DFT results

[r2SCAN+rVV10] α-cristobalite SiO2(101) with 4.9 single silanols per nm², band of the symmetric C-H stretch of CH2 bonded to C and N (the lower in wavenumber of 2 such; one mode per cell) at the reacting site after the step O-H* + Hf(NEtMe)4 → O-Hf(NEtMe)3* + HNEtMe, 1.6 nm² cell (remark: the product may have lower forms): ⟨d⟩ of the stretching bonds = 1.105 angstrom, longitudinal interatomic force constant (Cartesian IFC) of the bond = 26.4 eV/Å²